DFT results

hybrid DFT (HSE06) run on stannite copper cadmium tin sulfide [I-42m], Si at the S position (SiS), 1/16 substitution finished: computed ε(lowest unoccupied) − ε(highest occupied) = 0.000 eV
DSH run on monoclinic TiLa2MgO6 [C2/m], neutral Mg antisite on the La site (MgLa), 30-atom supercell finished: computed ε(lowest unoccupied) − ε(highest occupied) = 3.915 eV, total magnetic moment per cell = 1 Bohr magnetons, largest atomic spin magnetic moment = 0.512 Bohr magnetons
hybrid DFT (HSE06) run on hexagonal WSi2 [P6222], Cu substituting for W, 1 in 9 finished: computed ε(lowest unoccupied) − ε(highest occupied) = 0.000 eV
DFT (r2SCAN) run on monoclinic cesium trifluoromethoxide [P21/c], neutral missing F atom (VF) (2-fold site), 24-atom supercell finished: computed ε(lowest unoccupied) − ε(highest occupied) = 2.551 eV